* anti-Ruddlesden–Popper Ca4As2O in I4/mmm: r²SCAN+rVV10 theoretical smallest valence-to-conduction band separation at the same k-point 1.79 eV
* Na6Ca3U2O12 in C2, #5: HSE06 theoretical smallest valence-to-conduction band separation at the same k-point 3.77 eV
* Ag2HgSnSe2S2 in C2, #5: HSE06+D3 theoretical smallest valence-to-conduction band separation at the same k-point 0.77 eV, theoretical fundamental gap including spin–orbit effects 0.74 eV, crystal density 6.23 g/cm^3, E_hull (compound itself excluded from the hull) 30 meV/atom
* BiSe2 in C2/m, #12: HSE06 theoretical smallest valence-to-conduction band separation at the same k-point 1.20 eV
* pyrite-type ZnSe2 in Pa-3, #205: HSE06 theoretical smallest valence-to-conduction band separation at the same k-point 2.01 eV, theoretical fundamental gap including spin–orbit effects 1.65 eV, crystal density 5.89 g/cm^3, E_hull (compound itself excluded from the hull) 137 meV/atom
* Ag2AuBr6 in P-1, #2: r2SCAN theoretical smallest valence-to-conduction band separation at the same k-point 0.63 eV, theoretical fundamental gap including spin–orbit effects 0.64 eV
* RuTe7Se32 in P1, #1: HSE06 theoretical smallest valence-to-conduction band separation at the same k-point 0.94 eV
* RaTaO2N in P4/mmm, #123: HSE06 theoretical smallest valence-to-conduction band separation at the same k-point 1.49 eV, theoretical fundamental gap including spin–orbit effects 0.95 eV
* CaFeReO6 in Pc, #7: HSE06 theoretical smallest valence-to-conduction band separation at the same k-point 2.75 eV, crystal density 5.80 g/cm^3, E_hull (compound itself excluded from the hull) 158 meV/atom
* Cu2CdSiTeS3 in Cm: HSE06 theoretical smallest valence-to-conduction band separation at the same k-point 1.80 eV, theoretical fundamental gap including spin–orbit effects 1.70 eV
* BiScTe3 in R3m: r²SCANh theoretical smallest valence-to-conduction band separation at the same k-point 1.67 eV, crystal density 6.38 g/cm^3, E_hull (compound itself excluded from the hull) 25 meV/atom
* NaLaPdO3 in C2/m: r2SCAN theoretical smallest valence-to-conduction band separation at the same k-point 1.10 eV
* InAlS3 in P61, #169: HSE06 theoretical smallest valence-to-conduction band separation at the same k-point 3.56 eV, theoretical fundamental gap including spin–orbit effects 3.47 eV, crystal density 3.29 g/cm^3, E_hull (compound itself excluded from the hull) -16 meV/atom
* Ag2BeSnTe4 in I-42m, #121: HSE06 theoretical smallest valence-to-conduction band separation at the same k-point 0.30 eV, theoretical fundamental gap including spin–orbit effects 0.06 eV
* RbLaMo2O8 in P4/nnc: HSE06 theoretical smallest valence-to-conduction band separation at the same k-point 5.57 eV, crystal density 4.50 g/cm^3, E_hull (compound itself excluded from the hull) -16 meV/atom
* TlGe3SbTe5 in R3m, #160: HSE06 theoretical smallest valence-to-conduction band separation at the same k-point 0.74 eV
* GeSe2 in P42/nmc, #137: HSE06+D3 theoretical smallest valence-to-conduction band separation at the same k-point 1.25 eV, theoretical fundamental gap including spin–orbit effects 1.12 eV, crystal density 5.21 g/cm^3, E_hull (compound itself excluded from the hull) 20 meV/atom [measured: GeSe2 (P21/c): band gap 2.5 eV (crystalline); GeSe2 (amorphous): optical gap 2.2 eV (optical absorption); GeSe2 (layered, α-GeS2 type, P21/c): density 4.39 g/cm³]
* chalcopyrite-type CuPN2: HSE06 theoretical smallest valence-to-conduction band separation at the same k-point 3.72 eV, crystal density 5.30 g/cm^3, E_hull (compound itself excluded from the hull) -13 meV/atom
* Sn2SeS in Pmc21: HSE06 theoretical smallest valence-to-conduction band separation at the same k-point 1.20 eV, theoretical fundamental gap including spin–orbit effects 0.84 eV
* Na2Sn(SeO4)2 in R-3m, #166: HSE06 theoretical smallest valence-to-conduction band separation at the same k-point 4.64 eV, theoretical fundamental gap including spin–orbit effects 3.96 eV
* Bi2O2Se in I4/mmm: HSE06 theoretical smallest valence-to-conduction band separation at the same k-point 2.21 eV
* MgZrN2 in I41/amd, #141: HSE06+D3 theoretical smallest valence-to-conduction band separation at the same k-point 1.54 eV, theoretical fundamental gap including spin–orbit effects 1.51 eV, crystal density 5.43 g/cm^3, E_hull (compound itself excluded from the hull) -107 meV/atom
* Tb2Hf2O7 in Fd-3m, #227: HSE06 (remark: 4f levels left out) theoretical smallest valence-to-conduction band separation at the same k-point 4.81 eV
* GaAlAsP in R3m, #160: r²SCANh theoretical smallest valence-to-conduction band separation at the same k-point 2.23 eV, theoretical fundamental gap including spin–orbit effects 2.11 eV, crystal density 3.92 g/cm^3, E_hull (compound itself excluded from the hull) 33 meV/atom
* Zn5SeS4 in I-4m2: HSE06 theoretical smallest valence-to-conduction band separation at the same k-point 3.11 eV
* CuGa5Te8 in P-42m, #111: HSE06 theoretical smallest valence-to-conduction band separation at the same k-point 1.08 eV
* Tl2Mg2S5 in P-3m1: HSE06 theoretical smallest valence-to-conduction band separation at the same k-point 1.49 eV
* KInSb4 in Pnma, #62: HSE06 theoretical smallest valence-to-conduction band separation at the same k-point 0.73 eV, theoretical fundamental gap including spin–orbit effects 0.58 eV
* Bi4O4Se3 in Amm2, #38: HSEsol theoretical smallest valence-to-conduction band separation at the same k-point 1.58 eV, crystal density 8.97 g/cm^3, E_hull (compound itself excluded from the hull) 52 meV/atom
* orthorhombic CsCaI3 in Pnma, #62, ISPIN = 1: r²SCAN+rVV10 theoretical smallest valence-to-conduction band separation at the same k-point 3.93 eV
* LiZnSb in F-43m, #216: r2SCAN theoretical smallest valence-to-conduction band separation at the same k-point 1.23 eV
* Ag2Al2TeS3 in C2, #5: HSE06 theoretical smallest valence-to-conduction band separation at the same k-point 2.64 eV, crystal density 4.35 g/cm^3, E_hull (compound itself excluded from the hull) 40 meV/atom